TASK on r2SCAN+rVV10 geometries run on MoTe2 (2H polytype, P63/mmc) containing 5.4×10²⁰ Ti atoms per cm³ on 4.17% of its Mo lattice sites, bulk layered host, neutral dopants in periodic supercell geometry, lattice held at undoped r2SCAN+rVV10 values, site sym. mm2, w/o SOC (remark: not checked against measurements; another form is close in energy, and other methods may prefer it) finished: computed minority-spin in-gap impurity band centroid above the valence band edge = 0.24 eV, computed onset of the impurity band in the gap (minority spin, VBM set to zero) = 0.21 eV, computed in-gap impurity band (IB) upper edge for minority spin (VBM = 0) = 0.30 eV, electron filling of the in-gap impurity band (minority spin) = 0.0 %, projection of the spin-down (minority) in-gap impurity band onto the Ti atom = 12 %, weight on the first coordination shell of Ti of the minority-spin impurity band (IB) within the bandgap = 7 %
HSE06 on r2SCAN geometries run on AlAs (space group F-43m) doped with 6.8×10²⁰ cm⁻³ O occupying 3.12% of the As sublattice, regular array of uncharged dopant atoms, r2SCAN-optimized cell of the undoped host, site point group 3m, spin-orbit effects omitted (remark: not checked against measurements) finished: computed minority-spin in-gap impurity band centroid above the valence band edge = 2.09 eV, computed onset of the impurity band in the gap (minority spin, VBM set to zero) = 1.63 eV, computed in-gap impurity band (IB) upper edge for minority spin (VBM = 0) = 2.17 eV, electron filling of the in-gap impurity band (minority spin) = 0.0 %, projection of the spin-down (minority) in-gap impurity band onto the O atom = 10 %, weight on the first coordination shell of O of the minority-spin impurity band (IB) within the bandgap = 31 %
LAK on r2SCAN geometries run on SiGe (space group F-43m) doped with 3.7×10²⁰ cm⁻³ Cd occupying 1.56% of the Si sublattice, long-range-ordered alloy, regularly spaced neutral dopants, constrained to the pristine r2SCAN cell, no SO coupling (remark: not checked against measurements; its carriers are neither clearly free nor bound; the valence band edge is ill-defined) finished: computed minority-spin in-gap impurity band centroid above the valence band edge = 0.30 eV, computed onset of the impurity band in the gap (minority spin, VBM set to zero) = 0.17 eV, computed in-gap impurity band (IB) upper edge for minority spin (VBM = 0) = 0.46 eV, electron filling of the in-gap impurity band (minority spin) = 9 %, projection of the spin-down (minority) in-gap impurity band onto the Cd atom = 14 %, weight on the first coordination shell of Cd of the minority-spin impurity band (IB) within the bandgap = 33 %